DFT results

## α-Al2O3 (R-3c), Ge on Al's site next to interstitial H, charge +1, spin 1/2, about C1 symmetry, nucleus: Al with 6 O at 1.83 to 1.99 Å, 3.45 Å from the atom with the most spin
HSE06 results
remark: this charge is never the stable one; the isotropic part lacks core polarization
principal ²⁷Al hyperfine coupling of smallest magnitude: 10.8 MHz
aluminum-27 A-tensor principal value ranked second by magnitude: 10.9 MHz
largest-magnitude principal component of A(²⁷Al): 14.9 MHz

## wurtzite AlN (P6₃mc), phosphorus atom occupying a nitrogen lattice site, charge +1, spin 1/2, about C3v symmetry, nucleus: Al with 4 N at 1.90 to 1.91 Å, 3.1 Å from the atom with the most spin
HSE06 results
remark: the isotropic part lacks core polarization
principal ²⁷Al hyperfine coupling of smallest magnitude: 6.03 MHz
aluminum-27 A-tensor principal value ranked second by magnitude: 6.03 MHz
largest-magnitude principal component of A(²⁷Al): 6.66 MHz